Task: estimate the r²SCAN result for a vacant Al site near the interface of Si3N4 on both polar faces of Al0.25Ga0.75N (1.4 Å deep in Al0.25Ga0.75N from interface 2, the N-polar (000-1) face of Al0.25Ga0.75N in contact with Si3N4, 4-fold N coordinated) (remark: one site in one model; includes a wider rearrangement of the stack; not converged with the cell's size; the same calculation in HSE06 missed its lab check).
Answer: trap energy ET − EV for the -1/-2 transition, with respect to the Al0.25Ga0.75N valence band 1.20 eV and trap energy ET − EV for the -2/-3 transition, with respect to the Al0.25Ga0.75N valence band 1.87 eV

Task: estimate the TASK result for the S-for-N substitution at a threefold N bonded to two Al and one Ga, close to the interface between SiO2 and the polar faces of Al0.25Ga0.75N (at a depth of 1.0 Å in Al0.25Ga0.75N, measured from interface 2 between its N face (000-1) and SiO2) (remark: one site in one model; one charge is only metastable; the same calculation in HSE06 missed its lab check).
Answer: trap energy ET − EV for the +1/0 transition, with respect to the Al0.25Ga0.75N valence band -0.30 eV